According to r²SCAN, ZrCaSi (P4/nmm) has a calculated band gap of 0.0 eV.

According to HSE, CrTiH4 (I41/amd) has a calculated band gap of 0.0 eV.

According to HSE, TcTiS2Br2 (P-1) has a calculated band gap of 1.4 eV.

At the HSEsol level, AlNaSe2 (I4/mcm) shows a calculated band gap of 3.3 eV.

According to HSE, GaIn4P5 (P21) has a calculated band gap of 1.6 eV. When Ga0.2In0.8P (alloy, F-43m) is measured, the band gap is 1.54 eV (single crystal, 300 K, direct, absorption).

According to HSE, PbAgOBr (P4/nmm) has a calculated band gap of 1.6 eV.

At the DD-RSH-CAM with spin-orbit coupling level, CaRa2I6 (P-62m) shows a calculated band gap of 3.9 eV.

At the r2SCAN+rVV10 level, CF2 (Pnma) shows a calculated band gap of 5.5 eV.

According to HSE, Ga4B9N9Se4 (P3m1) has a calculated band gap of 3.0 eV.

According to vdW-DF3-opt2, SnAg2Br6 (R-3) has a calculated band gap of 0.8 eV.

According to HSE06 with spin-orbit coupling, SnBeNa2S4 (Pc) has a calculated band gap of 3.5 eV.

According to HSE, CuO (P42/mmc) has a calculated band gap of 2.7 eV.

At the GGA-PBE level, Cs2KSb (Cmcm) shows a calculated band gap of 0.0 eV.

According to GGA-PBE, IrBaGe (P213) has a calculated band gap of 0.0 eV.

According to r2SCAN+rVV10, Re2TcO8Cl2 (P-1) has a calculated band gap of 1.3 eV.

According to GGA-PBE, CoFe3Sc2 (P63/mmc) has a calculated band gap of 0.0 eV.